We ran HSE06+D3 on a freestanding sheet of hexagonal YFBr2 (P6_3/mmc) (1L nanosheet) and found that its nearest-neighbor distance averaged over all atoms is 2.638 angstrom, its geometric thickness (center to center of the outermost atoms) is 3.849 angstrom and its cell parameter a is 3.960 angstrom. When a (100)-oriented surface of tetragonal CoCu (P4/nmm) (5.4 Å slab) is calculated with PBEsol, the net magnetic moment μ is 0.85 Bohr magnetons per atom. When tetragonal Li6CoO4 (P4_2/nmc) is calculated with HISS, the computed max. energy gap near EF is 5.131 eV, the computed energy gap between occupied and unoccupied states is 5.131 eV and the largest on-site spin moment is 2.591 μ_B. We ran optB88-vdW on the (100) surface of OsSbTe (P21/c) (12.1 Å film) and found that its computed minimum vertical band gap is 0.305 eV. When a lithium-for-zinc substitution in rhombohedral MgSc4ZnO8 (R3m) (1 of 4 replaced) is calculated with PBEsol, the substitution energy E_sub is 1.17 eV. We ran r²SCAN+SOC on a neutral antimony vacancy defect in tetragonal SrScSb (I4/mmm) (30-atom supercell) and found that its electronic DOS in a window of about ±0.4 eV centered on the Fermi energy is 1.082 states/eV per atom. In the lab, bulk BaZnOS (orthorhombic) shows a band gap of 3.9 eV. When a (11-20)-oriented surface of trigonal BaZnOS (P3m1) (6.0 Å slab) is calculated with GLLB-SC, the computed band gap is 5.05 eV. We ran PBEsol on a hafnium-for-tungsten substitution (site 2 of 2) in trigonal Ti3Nb2W2N7 (P3m1) (25% Hf-doped) and found that its electronic DOS in a window of about ±0.4 eV centered on the Fermi energy is 0.439 states/eV per atom.